DFT results

crystal, symmetry, method, result
C13H18N2O5, P21, HSE06 hybrid DFT, calculated smallest valence-to-conduction band separation at the same k-point 4.71 eV; calculated SOC-corrected band gap 4.69 eV
Ca4PtO6, R-3c, GW (G0W0@r2SCAN), calculated band gap Eg 4.71 eV
TlAuI6, P-1, HSE06 hybrid DFT, calculated band gap Eg 1.22 eV
HfZrFeSi2, C2/m, r2SCAN meta-GGA, mean Hf Bader volume 15.5 Å^3; mean Zr Bader volume 13.8 Å^3; mean Fe Bader volume 13.7 Å^3; mean Si Bader volume 18.5 Å^3
Ca9O2F14, P-3, r2SCAN meta-GGA, r2SCAN-calculated gap in the absence of spin-orbit effects 5.08 eV
Na4Au2BiP, Amm2, r2SCAN meta-GGA, electron effective mass for density of states calculations 0.46 mₑ; effective density of states for electrons at T = 300 K 7.8e+18 per cm³; energy offset of the second conduction band from the first 0.33 eV; hole eff. mass 0.36 mₑ; valence-band density-of-states effective mass 1.4 mₑ; effective density of states in the valence band at 300 K 3.9e+19 per cm³
ZnBeS2, Pna21, r2SCAN meta-GGA, mean Zn Bader volume 12.7 Å^3; mean Be Bader volume 2.0 Å^3; mean S Bader volume 26.3 Å^3
PbS, Pnma, r2SCAN+rVV10, occupation n_6s per Pb atom 1.9; mean energy of the filled lead 6s states measured from the valence band edge -6.95 eV; occupation n_6p per Pb atom 1.6; occupation n_3p per S atom 4.7; mean energy of the filled sulfur 3p states measured from the valence band edge -2.16 eV
EuAgAs, P63/mmc, r2SCAN meta-GGA, unscreened plasma frequency 1.18 eV; rms band velocity at the Fermi level 3.71 ×10⁵ m/s; ρ0 × λ 143 ×10⁻¹⁶ Ω m²; lowest plasma frequency ωp 0.66 eV; Drude plasma energy (maximum over directions) 1.37 eV; electrical resistivity times electron mean free path (ρ·λ) for transport along the best axis 113 ×10⁻¹⁶ Ω m²
TiFe3Si2, P-3m1, r2SCAN + SOC, r2SCAN Eg w/ SOC 0.31 eV
K6Tl2Sb3, C2/c, r2SCAN+rVV10, average K Bader charge 0.73 e; average Tl Bader charge -0.10 e; average Sb Bader charge -1.39 e
YCuO3, P63cm, r2SCAN meta-GGA, main component Vzz of the EFG tensor at Cu 11.8 ×10²¹ V/m²; asymmetry parameter of the electric field gradient at Cu 0.01; magnitude of the Cu quadrupole coupling constant 63.0 MHz; maximum copper nuclear quadrupole resonance (NQR) frequency 31.5 MHz
Ba2GeSi, Amm2, r2SCAN meta-GGA, cell volume per atom 32.4 A^3/atom
Y8AuAs3Te4, R-3m, r2SCAN+rVV10, calculated band gap Eg 0.00 eV
CaNi2Si, Cmcm, r2SCAN meta-GGA, unscreened intraband plasma energy 4.50 eV; lowest of the three principal unscreened plasma energies 1.57 eV; lowest plasmon energy ħω_pl 5.02 eV; −ε1/ε2 at 633 nm 0.13; solar absorptance αs (opaque) 44 %; daylight transmission at 10 nm thickness 30 %
orthorhombic magnesium germanium nitride, Pna21, r2SCAN meta-GGA, VB1–VB2 splitting 0.01 eV